{"formula": "AgIn", "sg": "Cmcm", "xc": "r2SCAN+D3(BJ)-ATM", "remark": "doubtful", "average vF [10⁵ m/s]": 10.85}
{"formula": "Sr2RuGa", "sg": "R3m", "xc": "r2SCAN+SOC", "remark": "doubtful", "average vF [10⁵ m/s]": 3.424}
{"formula": "FeSi", "sg": "Pm-3m", "case": "-1% biaxial strain in the (111) plane", "xc": "DFT-PBEsol", "remark": "doubtful", "average vF [10⁵ m/s]": 1.651}
{"formula": "MoAu", "sg": "P21/m", "xc": "r2SCAN+SOC", "average vF [10⁵ m/s]": 6.084}
{"formula": "HfLi", "sg": "P4/nmm", "xc": "optPBE-vdW", "remark": "doubtful", "average vF [10⁵ m/s]": 3.615}
{"formula": "ordered YSe0.5S0.5", "sg": "R3m", "xc": "optB88-vdW", "remark": "doubtful", "average vF [10⁵ m/s]": 3.427}
{"formula": "nickel trialuminide (NiAl3)", "sg": "Pmmm", "xc": "DFT-r2SCAN", "remark": "doubtful", "average vF [10⁵ m/s]": 7.322}
{"formula": "BaPtTe", "sg": "P-6m2", "xc": "LDA (VWN)", "remark": "doubtful", "average vF [10⁵ m/s]": 3.059}
{"formula": "ordered W0.5Mo0.5Al", "sg": "Pmmm", "xc": "DFT-r2SCAN", "remark": "doubtful", "average vF [10⁵ m/s]": 6.409}
{"formula": "ZrTaRu2", "sg": "P4/mmm", "xc": "DFT-r2SCAN", "remark": "doubtful", "average vF [10⁵ m/s]": 3.753}
{"formula": "Ag3In", "sg": "P-6m2", "xc": "DFT-HSE06", "remark": "doubtful", "average vF [10⁵ m/s]": 13.73}
{"formula": "gold (Au)", "sg": "R-3m", "xc": "DFT-PBEsol", "remark": "doubtful", "average vF [10⁵ m/s]": 12.56}
{"formula": "TeS", "sg": "P63/mmc", "xc": "DFT-PBEsol", "remark": "doubtful", "average vF [10⁵ m/s]": 6.478}
{"formula": "Ni2AuIn", "sg": "P4/mmm", "xc": "OFR2", "remark": "doubtful", "average vF [10⁵ m/s]": 3.559}
{"formula": "VAgSi2", "sg": "P4/mmm", "xc": "DFT-r2SCAN", "remark": "doubtful", "average vF [10⁵ m/s]": 3.486}
{"formula": "Ni2CuGa", "sg": "P4/mmm", "case": "+2.25% [110]/[001] shear strain", "xc": "OFR2", "remark": "doubtful", "average vF [10⁵ m/s]": 3.783}